| Formula | System | Functional | Remark | Result |
|---|---|---|---|---|
| adsorbed cobalt cluster of 3 atoms on clean monoclinic ZrO2(-111) | lowest-energy isomer identified, without surface reaction | r2SCAN+rVV10 | this method missed its lab check; the reference is hcp Co, though this method puts fcc lower | energy per atom above the bulk-metal reference 1.92 eV |
| 4-atom Ru cluster on CH3-covered Si(111) with full coverage of one CH3 on each top-layer Si atom | lowest-energy isomer identified, without surface reaction | PBEsol | the same calculation in r2SCAN+rVV10 missed its lab check; may include a change of the surface itself; an atom lies within the surface; the lowest form lies wholly beneath the top layer; the flat form isn't level | energy per atom above the bulk-metal reference 0.48 eV; average binding energy per atom of the supported cluster, free-atom reference (positive = bound) 7.28 eV; fragmentation energy, N → 2 + 2 atoms, both fragments adsorbed 2.37 eV |